Simulation summary

## amorphous InGaZnO4 quenched at 270 K/ps, Zn atom (bonded to 4 O; 3.31 Å from the defect) at interstitial H (charge +1; as a hydroxyl; nearest metals Zn at 2.5 Å, Zn at 2.5 Å, In at 2.7 Å, Ga at 3.0 Å and Ga at 3.0 Å)
r2SCAN results
remark: not checked against measurements; a learned potential made the glass; without the cell's charged background, about 0.2 eV higher per unit of positive charge; with the core hole its sign may differ
initial-state chemical shift of the Zn 1s binding energy from its mean in the defect-free film: -0.01 eV
initial-state zinc 1s core-electron binding energy minus that of the same atom without the defect: 0.10 eV